First-principles data

r2SCAN molecular dynamics run on reconstruction of clean monoclinic HfO2(001) in which 2 F were then put in place of O at 8.5 per nm², recoil ejection of F from the surface, PKA: F with 3 F–Hf bonds to the surface, depth from topmost atom: 2.54 Å, direction: outward normal, cell: 1.06 nm², temperature: 0 K (remark: not checked against measurements; it passes close to another atom) finished: energy threshold for recoil-induced ejection (E_thr) = 16.8 eV, E_th(recoil)/E_removal(frozen atoms) = 2.24